Calculated properties

LAK ΔSCF on r²SCAN geometries run on InGaZnO4 with an amorphous structure, O atom (neighbours Ga at 1.85 Å (which has 4 O), In at 2.15 Å (6 O), In at 2.37 Å (4 O), In at 2.44 Å (4 O); 3.06 Å from the defect) at an O vacancy (charge 0; the missing O was bonded to 2 In and 1 Zn; nearest metals In at 1.7 Å, In at 2.0 Å, Zn at 2.6 Å, Ga at 3.4 Å and Ga at 3.7 Å) (remark: not checked against measurements; a learned potential made the glass) finished: O 1s BE shift vs. mean O BE of the defect-free film = -0.69 eV